{"compound": "SiH2I2 adsorbed on Ni-terminated δ-Ni2Si(100) (axes b < a < c) precovered with 13.4 Si per nm²", "system": "surface cell area 1.05 nm²", "method": "rev-vdW-DF2", "longest I-Si bond length within the adsorbate [Å]": 2.47, "Si-H bond length within the adsorbate [Å]": 1.49}